Computed values

DFT (PBEsol) run on Mg₃CTe (space group Pm3̄m), +2.4% (001) biaxial strain, out-of-plane dimension fixed (remark: doubtful) finished: mean electronic dielectric constant ε∞ = 12.46
DFT (PBEsol) run on Hf₂ZrWC₄ (space group C2/m), under biaxial strain of -1.5% in the (100) plane finished: volume = 11.5 A^3/atom
DFT (PBEsol) run on CuSe, sheet finished: D(E) averaged from about 0.2 eV below to about 0.2 eV above EF = 0.628 states/eV per atom
LAK run on RuCo₃Si₄ (space group R3), under uniaxial strain of -4.5% in the [11̄00] direction finished: total magnetic moment per atom = 0.24 μB/atom
DFT (PBEsol) run on Heusler Rh₂CuSn (space group Fm3̄m), under biaxial strain of +2.4% in the (001) plane finished: D(E) averaged from about 0.2 eV below to about 0.2 eV above EF = 0.378 states/eV per atom, Fermi velocity averaged over the Fermi surface = 5.332 10⁵ m/s, strain energy per atom = 9.745 meV/atom, average in-plane stress (σxx + σyy)/2 (tensile > 0) = 4.487 GPa
rSCAN run on HgZnS2 (space group P3m1) finished: calculated lowest direct bandgap = 0.866 eV
DFT (PBE) run on ordered Sn₀.₅Si₀.₅O₂ (space group C222₁), under uniaxial strain of +2.4% in the [100] direction finished: lattice constant a = 7.612 Å, lattice constant b = 7.392 Å, c-axis lattice parameter = 7.546 Å, density = 3.298 g cm⁻³, average nearest-neighbor distance ⟨dNN⟩ = 1.693 Å, min. Si–1NN distance = 1.640 Å
DFT (PBE) run on Pb₂FeTaO₆ (space group P4/mmm), under biaxial strain of -1% in the (100) plane finished: total magnetic moment per atom = 0.41 μB/atom
AM05 run on ordered Zn₀.₂₅Cd₀.₇₅Se (space group P4̄3m) finished: hole conductivity effective mass (directional harmonic mean) = 0.159 m_0, modulus of rigidity (Hill average) = 17.29 GPa, VRH-averaged elastic modulus E = 47.22 GPa, second-order elastic constant C11 = 71.67 GPa, second-order elastic constant C12 = 51.87 GPa
rev-vdW-DF2 run on ordered W₀.₅Mo₀.₅Se₁.₅Te₀.₅ (space group P3m1), under biaxial strain of -0.8% in the (0001) plane finished: strain perpendicular to the (0001) plane = 0.390 %
DFT (PBEsol) run on PbSnSSe (space group R3m), under 3 GPa finished: lattice constant a = 4.124 Å, c-axis lattice parameter = 20.19 Å, density = 7.320 g cm⁻³, average nearest-neighbor distance ⟨dNN⟩ = 2.878 Å, min. Sn–1NN distance = 2.836 Å, maximum distance from Sn to its first-shell neighbors = 2.923 Å
MACE-MPA-0 (machine-learned potential) run on PdNi (space group C2/m) finished: ΔHf = 0.03 eV atom⁻¹
DFT (PBEsol) run on Sr₂HfMnO₆ (space group P4/mmm) (remark: not the ground state; doubtful) finished: D(E) averaged from about 0.2 eV below to about 0.2 eV above EF = 0.148 states/eV per atom, spin polarization near the Fermi level = 88.90 %
PET-OMat-S (machine-learned potential) run on KLiZnS₂ (space group I4̄m2) finished: ΔHf = -1.14 eV atom⁻¹
PET-MAD-S 1.6 (machine-learned potential) run on In₂WO₆ (space group P4₂/mnm), under biaxial strain of +2% in the (001) plane (remark: without LO-TO splitting) finished: top zone-centre optical mode = 823 cm^-1
r2SCAN meta-GGA run on Pb3ZrNb2O9 (space group Cmmm), +1.6% biaxial strain in the (001) plane finished: volume = 14.0 A^3/atom
DFT-LDA run on TaPbSe₂ (space group P6̄m2), under uniaxial strain of -3% in the [112̄0] direction finished: D(E) averaged from about 0.2 eV below to about 0.2 eV above EF = 0.373 states/eV per atom, Fermi velocity averaged over the Fermi surface = 5.000 10⁵ m/s, σ_uniaxial (tensile > 0) = -4.384 GPa
PBEsol+D3(BJ) run on AgBiGe₂P₄ (space group I4̄), under biaxial strain of -1% in the (001) plane finished: D(E) averaged from about 0.2 eV below to about 0.2 eV above EF = 0.156 states/eV per atom
PBE+D3(BJ) run on NbMo₃Se₈ (space group Pmm2), -2.25% (001) biaxial strain, out-of-plane dimension fixed (remark: doubtful) finished: D(E) averaged from about 0.4 eV below to about 0.4 eV above EF = 0.276 states/eV per atom
MACE-MPA-0 (machine-learned potential) run on Ni2InBi (space group Immm) finished: lowest q = 0 optical phonon frequency ν_opt (minus sign if imaginary) = -56.59 cm^-1
mBJ run on Sr₂SnTiO₆ (space group Pmm2) finished: calculated lowest direct bandgap = 3.707 eV
PBE+D3(BJ) run on Mg₂PI (space group R3m), at the lattice parameters of Mg₂AsI finished: lowest q = 0 optical phonon frequency ν_opt (minus sign if imaginary) = 53.78 cm^-1
rev-vdW-DF2 run on Al2TeSe (space group P3m1) finished: second-order elastic constant C13 = 9.85 GPa, second-order elastic constant C33 = 31.16 GPa, second-order elastic constant C44 = 8.66 GPa, Hill-averaged Poisson ratio = 0.247
DFT (PBE) run on ordered Ga₀.₇₅Al₀.₂₅As₀.₅Sb₀.₅ (space group P3m1) finished: ΔHf = -0.23 eV atom⁻¹